Computed values

H-passivated Ge(100)-2×1 with each dimer atom bonded to one H, reaction Ge-H* + Hf(NMe2)4 → Ge-NMe2* + HfH(NMe2)3 (Hf(NMe2)4 = tetrakis(dimethylamido)hafnium), supercell area of 1.28 nm² / rev-vdW-DF2//r2SCAN+rVV10 (remark: r2SCAN+rVV10 missed its lab check on barriers; a lower path may exist) / activation barrier relative to the adsorbed state 1.02 eV / energy of the transition state with respect to the separated reactants 0.42 eV
Si(100)-(2×1), with one H on each dimer atom, carrying the product of Si-H* + Ru(C6H6)(chd) → Si-Ru(C6H6)(chd·H)*, reaction Ru(C6H6)(chd·H)* + H2 → RuH(C6H6)* + chd·H2, 1.18 nm² cell / optB88-vdW//r2SCAN+rVV10 (remark: not checked against measurements; a higher saddle may lie on the way; a lower path may exist; the saddle covers only part of the step) / activation barrier relative to the adsorbed state 0.91 eV / energy of the transition state with respect to the separated reactants 0.80 eV
Mo(110)-(2×1)-O (0.5 ML, threefold hollow sites), reaction MoF6 → MoF5* + F*, supercell area of 1.12 nm² / optB88-vdW//r2SCAN+rVV10 (remark: r2SCAN+rVV10 missed its lab check on barriers; from a constrained structure, not a true saddle; includes a rearrangement of the surface; its electronic state is in doubt) / activation barrier relative to the adsorbed state 0.54 eV
wurtzite CoO(0001) with 5.7 bridging OH per nm² (a model of cobalt's native oxide), carrying the product of Ru(dmbd)(CO)3 → Ru(dmbd)(CO)2* + CO, reaction Ru(dmbd)(CO)2* + H2 → Ru(dmbd)(CO)(H2)* + CO, supercell area of 1.40 nm² / optB88-vdW//r2SCAN+rVV10 (remark: not checked against measurements; a higher saddle may lie on the way; a lower path may exist; other bonds change too; the ligand could probably leave far faster unaided; this method nearly closes the oxide's gap) / activation barrier relative to the adsorbed state 1.18 eV / energy of the transition state with respect to the separated reactants 1.07 eV
amorphous MoO3 with 4.1 OH per nm² (a model of molybdenum's native oxide), carrying the product of O-H* + Ru(dmpd)2 → O-Ru(dmpd)* + Hdmpd, reaction Ru(dmpd)* + H2 → RuH(dmpd)* + H* (with that H on an atom that held the fragment), supercell area of 1.46 nm² / r2SCAN+rVV10 (remark: not checked against measurements; from a constrained structure, not a true saddle; one patch of a glass that a learned potential made; the precursor's own reaction is doubtful) / activation barrier relative to the adsorbed state 1.00 eV / energy of the transition state with respect to the separated reactants 0.86 eV
clean TiN(100), reaction RuCpEt(CO)2 → C9H9O2Ru* + H* (by C-H scission, with the H going to the surface's N; RuCpEt(CO)2 = dicarbonyl(cyclopentadienyl)(ethyl)ruthenium), supercell area of 1.16 nm² / r2SCAN+rVV10 (remark: this method missed its lab check on barriers) / activation barrier relative to the adsorbed state 1.64 eV / energy of the transition state with respect to the separated reactants -0.11 eV
Co(0001) (clean surface), reaction Ru(acac)3 → C15H20O6Ru* + H* (by C-H scission; Ru(acac)3 = tris(acetylacetonato)ruthenium), supercell area of 1.47 nm² / optB88-vdW//r2SCAN+rVV10 (remark: r2SCAN+rVV10 missed its lab check on barriers; a higher saddle may lie on the way; crowded by its periodic images; the adsorbed molecule has a nearly broken bond) / activation barrier relative to the adsorbed state 1.07 eV
(101) surface of α-cristobalite SiO2 at a coverage of 4.9 OCH3 nm⁻², reaction OMe* + RuO4 → RuO4(OMe)* (bound by one of its O in the place of that OMe), supercell area of 1.63 nm² / r2SCAN+rVV10 (remark: this method missed its lab check on barriers) / activation barrier relative to the adsorbed state 1.20 eV / energy of the transition state with respect to the separated reactants 0.69 eV
a-HfO2 with 6.7 F/nm², reaction F* + Hf(NEtMe)4 → NEtMe* + HfF(NEtMe)3 (Hf(NEtMe)4 = tetrakis(ethylmethylamido)hafnium), supercell area of 1.19 nm² / optB88-vdW//r2SCAN+rVV10 (remark: r2SCAN+rVV10 missed its lab check on barriers; a higher saddle may lie on the way; crowded by its periodic images; one patch of a glass that a learned potential made; the slab has a lower form) / activation barrier relative to the adsorbed state 0.63 eV / energy of the transition state with respect to the separated reactants -2.14 eV
hydroxylated hexagonal La2O3(0001), with 10.0 OH per nm², reaction O-H* + Hf(NMe2)4 → O-Hf(NMe2)3* + HNMe2 (Hf(NMe2)4 = tetrakis(dimethylamido)hafnium), 1.20 nm² cell / optB88-vdW//r2SCAN+rVV10 (remark: r2SCAN+rVV10 missed its lab check on barriers; a lower path may exist; includes a rearrangement of the surface; other bonds change too; the slab has a lower form; the surface has many forms, and lower ones may exist) / activation barrier relative to the adsorbed state 0.22 eV
hydroxylated (-111) surface of monoclinic ZrO2, with 4.5 bridging OH groups per nm², reaction O-H* + Ru(cymene)(chd) → O-Ru(cymene)(chd·H)* (Ru(cymene)(chd) = (1,3-cyclohexadiene)(p-cymene)ruthenium), supercell area of 1.33 nm² / r2SCAN+rVV10 (remark: this method missed its lab check on barriers; a lower path may exist; the saddle may be that of another motion) / activation barrier relative to the adsorbed state 1.11 eV / energy of the transition state with respect to the separated reactants -0.08 eV
amorphous-like RuO2 layer on Ru(0001) with 3.8 surface OH per nm² (modelling Ru's native oxide), reaction O-H* + HfCpCl3 → O-HfCl3* + CpH (HfCpCl3 = trichloro(cyclopentadienyl)hafnium), supercell area of 1.57 nm² / r2SCAN+rVV10 (remark: this method missed its lab check on barriers; a structure isn't fully relaxed; includes a change of the surface's moments; one patch of a glass that a learned potential made) / activation barrier relative to the adsorbed state 1.13 eV
Si0.5Ge0.5(100)-(2×1) with the dangling bond of each dimer atom saturated by one H, reaction Ge-H* + Si3H8 → Ge-SiH2(SiH3)* + SiH4, supercell area of 1.22 nm² / ωB97M-V//r2SCAN+rVV10 (remark: r2SCAN+rVV10 missed its lab check on barriers; one random arrangement of the alloy) / activation barrier relative to the adsorbed state 2.34 eV / energy of the transition state with respect to the separated reactants 1.72 eV
bare W-terminated (0001) WC, reaction Ru(tmm)(CO)3 → Ru(tmm)(CO)2* + CO* (Ru(tmm)(CO)3 = tricarbonyl(trimethylenemethane)ruthenium), supercell area of 0.88 nm² / r2SCAN+rVV10 (remark: this method missed its lab check on barriers; a lower path may exist; the adsorbed molecule has a nearly broken bond) / activation barrier relative to the adsorbed state 0.40 eV
amorphous Si3N4 with 4.3 NH2 and 4.3 NH per nm², carrying the product of N-H* + Ru(acac)2(CO)2 → N-Ru(acac)(CO)2* + Hacac, reaction Ru(acac)(CO)2* + H2 → RuH(CO)2* + Hacac, supercell area of 2.33 nm² / rev-vdW-DF2//r2SCAN+rVV10 (remark: not checked against measurements; its edge-sharing tetrahedra may be unusually reactive; one patch of a glass that a learned potential made; the precursor's own reaction is doubtful; the slab has a lower form) / activation barrier relative to the adsorbed state 0.91 eV / energy of the transition state with respect to the separated reactants 0.59 eV / E(adsorbed products) − E(separated reactants) 0.03 eV / ΔE_rxn (separated reactants → separated products) 0.24 eV / energy required to desorb the gaseous product 0.22 eV
a-Al2O3 (7.2 OH/nm²), reaction C8H11O3Si* + H2 → C8H12O3Si + H* at a full inhibitor layer of trimethoxy(phenyl)silane (bound by SiPh(OMe)3 + H* → SiC8H11O2* + CH4O; 1.8 per nm²), supercell area of 1.11 nm² / rev-vdW-DF2//r2SCAN+rVV10 (remark: r2SCAN+rVV10 missed its lab check on layers' densities and losses; crowded by its periodic images; one patch of a glass that a learned potential made; the slab has a lower form) / activation barrier relative to the adsorbed state 1.86 eV / energy of the transition state with respect to the separated reactants 1.78 eV
hydroxylated wz-ZnO(0001) slab with a bridging OH surface density of 5.6 nm⁻², reaction Ru(dmbd)(CO)3 → RuC9H10O3* (in which the surface's O-H bond parts; Ru(dmbd)(CO)3 = tricarbonyl(2,3-dimethylbutadiene)ruthenium), supercell area of 1.08 nm² / r2SCAN+rVV10 (remark: this method missed its lab check on barriers; a lower, reacted state exists; the polar slab has an unscreened field) / activation barrier relative to the adsorbed state 0.55 eV
bare C54-TiSi2(001) slab, reaction C4H7O* + H2O → butanal + OH* at a full inhibitor layer of butanal (bound by butanal → C4H7O* + H*; 3.8 per nm²), supercell area of 1.57 nm² / RPBE//r2SCAN+rVV10 (remark: r2SCAN+rVV10 missed its lab check on layers' densities and losses; the saddle covers only part of the step; the slab has a lower form) / activation barrier relative to the adsorbed state 0.26 eV / energy of the transition state with respect to the separated reactants 0.18 eV
amorphous Si2N2O with 1.7 NH2, 3.4 OH and 3.4 NH per nm², reaction O-H* + Ru(PhEt)(Et-chd) → O-Ru(PhEt)(Et-chd·H)* (Ru(PhEt)(Et-chd) = (1-ethyl-1,4-cyclohexadiene)(ethylbenzene)ruthenium), 1.18 nm² cell / HSE06-D3(BJ)//r2SCAN+rVV10 (remark: r2SCAN+rVV10 missed its lab check on barriers; a lower path may exist; its edge-sharing tetrahedra may be unusually reactive; one patch of a glass that a learned potential made; the slab has a lower form) / activation barrier relative to the adsorbed state 1.75 eV / energy of the transition state with respect to the separated reactants 0.66 eV
amorphous WO3 with 4.1 OH per nm² (a model of tungsten's native oxide), carrying the product of O-H* + Mo(NMe2)4 → O-Mo(NMe2)3* + HNMe2, reaction Mo(NMe2)3* + H2 → MoH(NMe2)2* + HNMe2, 1.46 nm² cell / optB88-vdW//r2SCAN+rVV10 (remark: not checked against measurements; one patch of a glass that a learned potential made; the precursor's own reaction is doubtful) / activation barrier relative to the adsorbed state 1.01 eV / energy of the transition state with respect to the separated reactants 0.91 eV / E(adsorbed products) − E(separated reactants) -0.13 eV / ΔE_rxn (separated reactants → separated products) 1.16 eV / energy required to desorb the gaseous product 1.29 eV
Cu(111) (clean surface), reaction SiC4H11* → C4H9* + SiH* + H* at a full inhibitor layer of butylsilane (bound by SiH3(nBu) → SiC4H11* + ½ H2; 6.1 per nm²), supercell area of 1.48 nm² / RPBE//r2SCAN+rVV10 (remark: r2SCAN+rVV10 missed its lab check on layers' densities and losses; a higher saddle may lie on the way; a surface atom is also pulled from its site) / activation energy Ea 1.98 eV
W(110) (clean surface), reaction SiMe2(tBu)(NMe2) → SiMe2(tBu)* + NMe2* (SiMe2(tBu)(NMe2) = (tert-butyl)(dimethylamino)dimethylsilane), supercell area of 1.13 nm² / optB88-vdW//r2SCAN+rVV10 (remark: r2SCAN+rVV10 missed its lab check on barriers) / activation barrier relative to the adsorbed state 1.07 eV / energy of the transition state with respect to the separated reactants 0.08 eV
amorphous TiO2 with 4.1 OH per nm², carrying the product of O-H* + Mo(NtBu)2(NMe2)2 → O-Mo(NtBu)2(NMe2)* + HNMe2, reaction Mo(NtBu)2(NMe2)* + H2 → MoH(NtBu)(NHtBu)(NMe2)* (with further changes of bonds), 1.46 nm² cell / HSE06-D3(BJ)//r2SCAN+rVV10 (remark: not checked against measurements; one patch of a glass that a learned potential made; other bonds change too; the precursor's own reaction is doubtful) / activation barrier relative to the adsorbed state 0.47 eV / energy of the transition state with respect to the separated reactants 0.31 eV / ΔE_rxn (separated reactants → adsorbed products, surface annealed) -1.17 eV
θ-TaN(0001) (full NH layer at the lattice positions of the next N), reaction N-H* + Ru(EtCp)2 → N-Ru(EtCp)* + EtCpH (Ru(EtCp)2 = bis(ethylcyclopentadienyl)ruthenium), supercell area of 0.89 nm² / r2SCAN+rVV10 (remark: this method missed its lab check on barriers; a structure isn't fully relaxed; crowded by its periodic images) / activation barrier relative to the adsorbed state 3.48 eV / energy of the transition state with respect to the separated reactants 2.43 eV